First-principles data

* CNbW in P4/nmm, #129: r2SCAN meta-GGA formation energy -0.39 eV/atom
* NNb₃ in Pnma, #62: r2SCAN meta-GGA formation energy -0.71 eV/atom